Simulation summary

At the DFT-PBEsol level, the band of the twist of CH2 bonded to C and Si (mixed with the rock of CH3 bonded to C; one mode per cell) at the reacting site before the step O-H* + O-Si(nPr)Cl2* → (O)2Si(nPr)Cl* + HCl (earlier: Si(nPr)Cl3 binds at O-H and loses Cl as HCl) on SiO2 (amorphous, surface OH: 4.1 nm⁻²) (1.5 nm² cell) (remark: not checked against measurements; one small patch, and a learned potential made the glass) shows an infrared intensity per cell for polarization perpendicular to the surface of 13 km/mol.
According to HSE06 ΔSCF on r²SCAN+rVV10 geometries, a C atom (in C12H33HfN4; bonded to 3 H and N; one of 4 alike) of reacted Hf(NEtMe)4 (turned into C12H33HfN4 (with H from the slab, on O)) on amorphous HfO2 with 6.7 OH per nm² (coverage 0.42 per nm²) (remark: not checked against measurements; one small patch, and a learned potential made the glass; other products may be lower) has a carbon 1s core-electron binding-energy shift relative to C bonded to 3 H and N in gaseous Hf(NEtMe)4, averaged over 4 such atoms of -1.19 eV.